Simulation summary

Compound	Case	Method	Remark	Bond length d(F-Mo) [Å]	Height relative to the topmost heavy atom of the surface before adsorption [Å]
bare RuAl (110) substrate	F atom (bonded to Mo) of intact adsorbed MoF6, surface coverage 1.00 nm⁻²	r2SCAN+rVV10	partly dissociated, with a bond stretched by over 18%; at best metastable, as a reacted form is lower	1.88	3.7